Calculated properties

Compound & System & Theory & Remark & Result \\
\hline
Ge(111) with one H bonded to every outermost Ge atom & etch step (*Ge)3Ge(NH2) + HF(g) → (*Ge)2GeF(NH2) + *GeH (HF breaking the Ge-Ge back bond), 1.25 nm² cell & rev-vdW-DF2//r²SCAN+rVV10 & not checked against measurements & E_ads of the reactant prior to reaction (more negative = stronger binding) -0.64 eV; E(product) − E(separated reactants) 0.48 eV \\
OH-terminated SiO2(101) (α-cristobalite, single silanols, 4.9 OH nm⁻²) & etch step (*O)3SiF + HF(g) → (*O)2SiF2 + *OH (HF breaking the Si-O back bond; biaxially strained by -2%), 1.57 nm² cell & RPBE//r²SCAN+rVV10 & not checked against measurements & E_ads = E(surface + reactant) − E(surface) − E(reactant) -0.37 eV; E(product) − E(separated reactants) 0.55 eV; ΔE_rxn (separated reactants → product, best site found) -0.07 eV \\
H-terminated Si(100)-(2×1), one H per dimer atom & etch step (*Si)2(*SiH)SiI + I(g) → (*Si)2SiI2 + *SiH• (I• breaking the Si-Si dimer bond), 1.18 nm² cell & RPBE//r²SCAN+rVV10 & not checked against measurements; without the halogen atom's spin-orbit coupling & E_ads of the reactant prior to reaction (more negative = stronger binding) -0.21 eV \\
β-phase Si3N4(0001) at coverages of 6.0 NH2 nm⁻² and 6.0 NH nm⁻² & reaction N-H* + SiH2Me2 → N-SiHMe2* + H2 (first ligand exchange), 1.50 nm² cell & r²SCAN+rVV10 & not checked against measurements & E(pre-reaction complex) − E(surface) − E(gas-phase reactant) -0.35 eV; net energy change from isolated reactants to isolated products -0.69 eV; energy of the separated products relative to the separated reactants for the best site identified -0.76 eV; energy of the adsorbed products relative to the separated reactants, prior to desorption -0.75 eV; energy cost of releasing the product molecule from the surface into the gas phase 0.06 eV \\